compound & case & method & remark & result \\
\hline
α-cristobalite SiO2(101) with 4.9 NH2 per nm² & etch step (*O)2SiF2 + HF(g) → (*O)SiF3 + *OH (HF breaking the Si-O back bond, with a neighbouring group of the surface as the proton's relay; once the site has reacted with 1 HF), 1.63 nm² cell & rev-vdW-DF2//r2SCAN+rVV10 & r2SCAN+rVV10 missed its lab check on barriers; the surface is metastable, as it has a lower form & activation energy Ea with respect to the adsorbed reactant state 0.68 eV; ΔETS vs. isolated reactants 0.05 eV; ΔE‡_rev 0.49 eV \\
Ge(100)-2×1 with the dangling bond of every dimer atom saturated by one Br & etch step (*Ge)GeBr3 + HBr(g) → *GeH + GeBr4(g) (HBr breaking the last Ge-Ge back bond; once the site has reacted with 2 HBr), cell area 1.28 nm² & rev-vdW-DF2//r2SCAN+rVV10 & r2SCAN+rVV10 missed its lab check on barriers; a barrierless path may exist; a higher saddle may lie on the way; includes the strain of a crowded layer; the saddle covers only a later part of the step & activation energy Ea with respect to the adsorbed reactant state 0.51 eV; ΔETS vs. isolated reactants 0.32 eV; overall activation barrier including desorption (largest uphill energy difference from any state to a later one) 0.51 eV \\